Calculated properties

beta-silicon nitride, substitutional Tc impurity at the Si site, charge +1, spin 1, about Cs symmetry, nucleus: Tc with 4 N at 1.83 to 1.92 Å, part of the defect and with the most spin by HSE06 (remark: transition-metal guests' couplings missed their lab check; the orbital term is left out, and may be large) => ⁹⁹Tc hyperfine A-tensor eigenvalue with the smallest absolute value -198 MHz, middle-magnitude principal component of the technetium-99 hyperfine interaction -283 MHz, largest-magnitude principal value of the ⁹⁹Tc hyperfine tensor -338 MHz, core-polarization contribution to the ⁹⁹Tc isotropic hyperfine coupling -68.9 MHz